Simulation summary

H at the (11-23)[1-100] symmetric tilt grain boundary of hcp Ru, Γ = 1/0.83 atoms/nm² by r2SCAN meta-GGA (remark: this method missed its lab check) → min E_seg vs. interstitial solute in bulk Ru (E_seg < 0: segregation favored) -0.21 eV
SiOCH, modeled as methylated amorphous SiO2 with 2.8 Si-CH3 and 1.4 OH per nm², reaction O-H* + SiH3(nBu) → O-SiH2(nBu)* + H2 (SiH3(nBu) = butylsilane), 1.45 nm² periodic slab, gas held at 10 Pa by transition-state theory on r2SCAN+rVV10 (remark: this method missed its lab check on sticking probabilities; one patch of a glass that a learned potential made; the slab may have a lower form) → Arrhenius activation energy of the reaction from the adsorbed state at 250 °C 1.47 eV, base-10 logarithm of the Arrhenius A factor for reaction from the adsorbed precursor state in s⁻¹ at 250 °C 11.7, base-10 logarithm of the unimolecular rate constant from the adsorbed state in s⁻¹ at 250 °C -2.4, log10 k_r (reverse reaction, k_r in s⁻¹) at 250 °C -12.1, log10 of the reaction probability per surface collision at 250 °C -15.1
monoclinic ZnGaInO4 (space group No. 10), zinc–tungsten complex (ZnGa–WIn), cations ordered, energetically most favourable configuration at each charge by r2SCAN meta-GGA (remark: the supercell may bias an open shell's anisotropy; not checked against measurements) → lowest eigenvalue of the elastic dipole tensor in charge state 0 (positive for lattice expansion) -0.9 eV, intermediate principal elastic dipole component, charge 0 (sign convention: positive = expansive) 0.3 eV, maximum eigenvalue of the elastic dipole tensor P_ij for q = 0 (positive = expansive) 1.3 eV
the reaction SiHBr2* → SiHBr* + Br* on Mo(111) by harmonic transition-state theory on RPBE//rev-vdW-DF2 (remark: a reactant or product has no intact minimum; further bonds break past the saddle) → log10 k_f(200 °C) in s⁻¹ 11.3, log10 k_f(300 °C) in s⁻¹ 11.5, log10 k_f(400 °C) in s⁻¹ 11.7